Simulation summary

PtPdMn<sub>2</sub>Te<sub>8</sub> [C2/m, monoclinic] by BEEF-vdW (remark: doubtful: it includes the strain energy of another functional's geometry) => energy of mixing ΔE<sub>mix</sub> (reference states: MnPdTe<sub>4</sub> and MnPtTe<sub>4</sub>, both in space group P2/m) 0.578 meV/atom